formula	theory	static k value
demicheleite-(Br) (BiSBr)	r2SCAN+D4	37.1